N2H4* → 2 NH2* on acac-precovered Ru(10-15) (1.8 acac/nm²), 1.69 nm² cell, acac: acetylacetonate / rev-vdW-DF2 / N–N distance at the transition state (breaking bond) 1.90 Å / magnitude of the imaginary frequency at the transition state in the rigid-slab approximation 408 cm^-1 / Bader charge on the adsorbate in the transition state (net) -0.04 e / change in forward activation energy on including zero-point energy -0.12 eV